First-principles data

- AlN, N–B complex (N_i–B_Al), charge +2, spin 1/2, about Cs symmetry, nucleus: Al with 4 N at 1.85 to 1.90 Å, 2.6 Å from the atom with the most spin: PBEsol on HSE06 geometries aluminum-27 nuclear quadrupole coupling eQV_zz/h 7.07 MHz, Voronoi atomic spin population ρ 0.005 electrons